Within r²SCAN, Ba4 Pd2 Pt1 (space group I-42d) is found to have a λ_dip (reflectance) of 550 nm and a R_min at the reflectivity dip of 31 %. WCrIr6 (space group P4/mmm) was studied in r²SCAN, where its λ_dip (reflectance) equals 720 nm and its R_min at the reflectivity dip equals 59 %. Within r²SCAN, Co1 Fe1 Ir1 Zn1 (space group F-43m) is found to have a λ_dip (reflectance) of 460 nm and a R_min at the reflectivity dip of 57 %. Ca1 Ni1 (space group P63/mmc) was studied in r2SCAN+rVV10, where its λ_dip (reflectance) equals 580 nm and its R_min at the reflectivity dip equals 41 %.